{"compound": "amorphous In-Ga-Zn-O (In:Ga:Zn = 2:3:1)", "system": "24 In atoms, sample 5, generated by quenching, no defect introduced", "method": "HSE06 on r2SCAN geometries", "remark": "such values missed their lab check, which had only other elements; a learned potential made the glass", "avg. ¹¹⁵In QCC magnitude (C_Q, all sites) [MHz]": 209, "¹¹⁵In QCC C_Q (mean magnitude over the 8 atoms with an oxygen coordination number of 5) [MHz]": 212, "¹¹⁵In QCC C_Q (mean magnitude over the 16 atoms with an oxygen coordination number of 6) [MHz]": 207}
{"compound": "a-In-Ga-O (cation ratio In:Ga = 1:2)", "system": "defect-free", "method": "r2SCAN meta-GGA", "remark": "such values missed their lab check, which had only other elements; a learned potential made the glass", "average magnitude of the ¹¹⁵In quadrupole coupling constant C_Q (mean of 8 melt-quenched structures) [MHz]": 220, "¹¹⁵In ⟨abs(C_Q)⟩ (min over 8 quenched cells) [MHz]": 205, "average absolute indium-115 quadrupole coupling constant C_Q (largest of 8 quenched samples) [MHz]": 240, "1σ configurational spread of the mean ¹¹⁵In quadrupole coupling magnitude C_Q among 8 quenched configurations [MHz]": 12}
{"compound": "a-In-Zn-O (cation ratio In:Zn = 1:2)", "system": "defect-free", "method": "HSE06 on r2SCAN geometries", "remark": "such values missed their lab check, which had only other elements; a learned potential made the glass", "average magnitude of the ¹¹⁵In quadrupole coupling constant C_Q (mean of 7 melt-quenched structures) [MHz]": 200, "¹¹⁵In ⟨abs(C_Q)⟩ (min over 7 quenched cells) [MHz]": 187, "average absolute indium-115 quadrupole coupling constant C_Q (largest of 7 quenched samples) [MHz]": 216, "1σ configurational spread of the mean ¹¹⁵In quadrupole coupling magnitude C_Q among 7 quenched configurations [MHz]": 12}
{"compound": "a-In-Ga-O (cation ratio In:Ga = 2:1)", "system": "defect-free", "method": "LAK on r2SCAN geometries", "remark": "such values missed their lab check, which had only other elements; a learned potential made the glass", "average magnitude of the ¹¹⁵In quadrupole coupling constant C_Q (mean of 8 melt-quenched structures) [MHz]": 202, "¹¹⁵In ⟨abs(C_Q)⟩ (min over 8 quenched cells) [MHz]": 188, "average absolute indium-115 quadrupole coupling constant C_Q (largest of 8 quenched samples) [MHz]": 215, "1σ configurational spread of the mean ¹¹⁵In quadrupole coupling magnitude C_Q among 8 quenched configurations [MHz]": 10}
{"compound": "a-In-Ga-O (cation ratio In:Ga = 1:5)", "system": "12 In atoms, sample 6, generated by quenching, no defect introduced", "method": "HSE06 on r2SCAN geometries", "remark": "such values missed their lab check, which had only other elements; a learned potential made the glass", "avg. ¹¹⁵In QCC magnitude (C_Q, all sites) [MHz]": 220, "¹¹⁵In QCC C_Q (mean magnitude over the 5 atoms with an oxygen coordination number of 5) [MHz]": 255, "¹¹⁵In QCC C_Q (mean magnitude over the 7 atoms with an oxygen coordination number of 6) [MHz]": 195}
{"compound": "a-In-Zn-O (cation ratio In:Zn = 2:1)", "system": "48 In atoms, sample 5, generated by quenching, no defect introduced", "method": "HSE06 on r2SCAN geometries", "remark": "such values missed their lab check, which had only other elements; a learned potential made the glass", "avg. ¹¹⁵In QCC magnitude (C_Q, all sites) [MHz]": 198, "¹¹⁵In QCC C_Q (mean magnitude over the 21 atoms with an oxygen coordination number of 5) [MHz]": 214, "¹¹⁵In QCC C_Q (mean magnitude over the 26 atoms with an oxygen coordination number of 6) [MHz]": 176}